Calculations on [Au(C<sub>2</sub>H<sub>4</sub>NO<sub>2</sub>)<sub>2</sub>]⁺ dissolved in water (square planar, singlet, ligand bound by 2 amine N and 2 carboxyl O; ligand, in any protonation state: glycinate) with B3LYP-D4/C-PCM with no outer waters yield an Au–O coordination distance for the bound carboxyl group of 1.996 Å and an Au–N(amine) bond length of 2.053 Å.